Computed values

Formula & Symmetry & System & Method & Remark & ²⁹Si A-tensor principal component of least magnitude [MHz] & ²⁹Si A-tensor principal component of second-largest magnitude [MHz] & ²⁹Si principal hyperfine coupling constant of largest magnitude [MHz] \\
\hline
3C-SiC & F-43m & substitutional chromium impurity at the silicon site, 3C polytype, charge +1, spin 1/2, about D2d symmetry, nucleus: Si with 4 C at 1.88 to 1.89 Å, 4.36 Å from the atom with the most spin, mean of 4 alike & HSE06 hybrid DFT & the isotropic part lacks core polarization & -0.54 & -0.58 & -1.26 \\